First-principles data

alpha-strontium bromide; HSE06; calculated band gap 5.57 eV
RbPt₂Se₃ (R3̄m, #166); r²SCAN+rVV10; mean Bader charge (Rb) 0.81 e; mean Bader charge (Pt) 0.00 e; mean Bader charge (Se) -0.27 e